Within HSE06 hybrid DFT, Zn5CdS2Se4 (P1, #1) is found to have a calculated largest gap near EF of 2.477 eV and a calculated ε(lowest unoccupied) − ε(highest occupied) of 2.477 eV. The Vac_{S}× defect (site 4 of 7) in Zn7CdS7Se (P3m1, #156) (supercell size: 48 atoms) was studied in HSE06 hybrid DFT, where its calculated largest gap near EF equals 1.801 eV and its calculated ε(lowest unoccupied) − ε(highest occupied) equals 1.801 eV.